DFT results

| Crystal | Symmetry | Functional | Calculated smallest direct gap [eV] |
|---|---|---|---|
| C16H30Si2 | P-1 | r2SCAN+D4 | 4.052 |
| RbBeAs (rubidium beryllium arsenide) | P6_3/mmc | PBEsol | 0.742 |
| MgCu2SiSSe3 | Cm | DD-r2SCANH | 2.472 |
| Hf2TiSiO8 | Cmm2 | WC | 2.123 |